The (130) surface of Cs2PdBi2 (Cmcm) was studied in r2SCAN, where its specific surface energy equals 0.18 J/m2.

Within r2SCAN, the (01-11) trigonal TiVGaN surface (No. 164) is found to have a specific surface energy of 1.94 J/m2.

the (20-1) monoclinic PbI2Cl2 surface (No. 15) was studied in r2SCAN+rVV10 (remark: perhaps lowered by a distortion), where its specific surface energy equals 0.14 J/m2.

Within r2SCAN+rVV10, the (023) orthorhombic Hf2ZrN4 surface (No. 63) is found to have a specific surface energy of 2.02 J/m2.

the (100) orthorhombic Sr2BN2Cl surface (No. 62) was studied in r2SCAN, where its specific surface energy equals 0.34 J/m2.

The (100) surface of Hg3S2F2 (I213) was studied in r2SCAN+rVV10, where its specific surface energy equals 0.60 J/m2.

the (001) tetragonal Hf2Zn surface (No. 139) was studied in r2SCAN, where its specific surface energy equals 1.77 J/m2.

The (111) surface of Sc4NiAu3 (P4/mmm) (no spin) was studied in r2SCAN, where its specific surface energy equals 1.30 J/m2.

Within r2SCAN, the (001) tetragonal BaLaSn surface (No. 139) is found to have a specific surface energy of 0.33 J/m2.

Within r2SCAN, the (210) monoclinic Cu2B2Se3S surface (No. 5) is found to have a specific surface energy of 0.39 J/m2.

the (130) tetragonal Zr21S8 surface (No. 87) was studied in r2SCAN, where its specific surface energy equals 1.62 J/m2.

the (11-1) monoclinic BaW2O6 surface (No. 12) was studied in r2SCAN, where its specific surface energy equals 0.50 J/m2.

the (0001) rhombohedral Li5Hf3Se8 surface (No. 166) was studied in r2SCAN+rVV10, where its specific surface energy equals 0.52 J/m2.

The (21-31) surface of CeCuIn (P-62m) was studied in r2SCAN, where its specific surface energy equals 1.12 J/m2.

the (111) monoclinic C6F8 surface (No. 14) was studied in r2SCAN+D4, where its specific surface energy equals 0.09 J/m2.

Within r2SCAN+rVV10, the (0001) rhombohedral Sb8Se3 surface (No. 166) is found to have a specific surface energy of 0.22 J/m2.

Within r2SCAN, the (11-1) monoclinic BaAl4O7 surface (No. 15) is found to have a specific surface energy of 1.32 J/m2.

Within r2SCAN, the (10-10) 6H-A Ba3NiSb2O9 surface is found to have a specific surface energy of 0.90 J/m2.

the (100) orthorhombic TaVMo surface (No. 74) was studied in r2SCAN, where its specific surface energy equals 3.26 J/m2.

the (211) orthorhombic ZnSnAsP surface (No. 24) was studied in r2SCAN+rVV10, where its specific surface energy equals 0.89 J/m2.

Within r2SCAN, the (010) monoclinic Fe13Ge2 surface (No. 12) is found to have a specific surface energy of 2.22 J/m2.

the (01-12) rhombohedral Co2Sn3S3 surface (No. 148) (no spin) was studied in r2SCAN, where its specific surface energy equals 1.02 J/m2.

the (001) orthorhombic Ti3MoRh surface (No. 63) was studied in r2SCAN, where its specific surface energy equals 2.23 J/m2.

The (11-23) surface of Ho3ScO6 (R-3) was studied in r2SCAN+rVV10, where its specific surface energy equals 1.66 J/m2.

Within r2SCAN, the (331) surface of half-Heusler TiPtSn (F-43m) (remark: may be polar) is found to have a specific surface energy of 1.88 J/m2.

The (01-15) surface of ZnMnSe2 (R3m) was studied in r2SCAN, where its specific surface energy equals 0.58 J/m2.

Within r2SCAN, the (01-12) trigonal Au2ZnGa2 surface (No. 164) is found to have a specific surface energy of 0.69 J/m2.

the (021) orthorhombic Cs2CoF5 surface (No. 65) was studied in r2SCAN, where its specific surface energy equals 0.26 J/m2.

Within r2SCAN, the (201) tetragonal LaPd2Al2 surface (No. 129) is found to have a specific surface energy of 1.32 J/m2.

The (210) surface of Ta3AlC (Pm-3m) was studied in r2SCAN, where its specific surface energy equals 2.08 J/m2.

the (101) monoclinic Ag2B2TeSe3 surface (No. 5) was studied in r2SCAN, where its specific surface energy equals 0.27 J/m2.

Within r2SCAN+rVV10, the (101) surface of Ra2IrO5 (Pnma) is found to have a specific surface energy of 0.72 J/m2.